Computed values

CaMg<sub>3</sub>Se<sub>4</sub> (calcium magnesium selenide) [Cm, #8], at 3 GPa; DFT-LDA; volume per atom: 23.9 Å^3/atom
Ba<sub>2</sub>Zn<sub>2</sub>PSbF<sub>2</sub> [P4mm, #99]; vdW-DF-cx; volume per atom: 21.5 Å^3/atom
Hf2VPt [Fm-3m]; r2SCAN meta-GGA; volume per atom: 17.8 Å^3/atom
Ba4Hf3TiO12 [Amm2]; DFT (PBEsol); volume per atom: 14.0 Å^3/atom